First-principles data

monoclinic BiTaS4 (space group #12) / r2SCAN+rVV10 / single-layer strain on separation from the parent crystal: 0.0 % / bulk layer spacing d: 5.75 Å / shortest distance between atoms in adjacent layers: 3.44 Å